Simulation summary

DFT-r2SCAN gives Ba2 O16 Zr7 [P6_3/m, No. 176] an average volume per atom of 13.2 Å³/atom.